compound	space group	case	functional	remark	result
Sn2Si3C4Ge	#8	-	GGA-PBEsol	-	cell length a 5.897 Å; b-axis lattice constant 3.404 Å; lattice constant c 14.49 Å
HgZn2Te3	#156	-	GLLB-SC	-	effective mass of electrons 0.05 mₑ
ScGa3N4	Pm-3m	-	GGA-PBE	doubtful: it includes the strain energy of another functional's geometry	mixing enthalpy with respect to Fm-3m ScN and Fm-3m GaN 72.75 meV atom⁻¹
ZnSiSb2 (11-20)	#160	slab thickness = 4.3 Å	GGA-PBE	-	E_vac − E_VBM 5.03 eV
HfZrPtS6	-	two-dimensional (2D) nanosheet	r²SCAN	-	electron affinity (EA) 4.98 eV
LaPdRuSn2 (100)	#119	slab thickness = 8.9 Å	GGA-PBE	-	γ_surf 0.90 J/m2
Ni4GeSi (010)	#31	slab thickness = 5.0 Å	GGA-PBEsol	-	mean density of states in a window of roughly ±0.2 eV centred on EF 0.758 states/eV per atom
Sr2MgB2O6 (100)	#12	slab thickness = 3.9 Å	RPBE	-	electron affinity (EA) 0.48 eV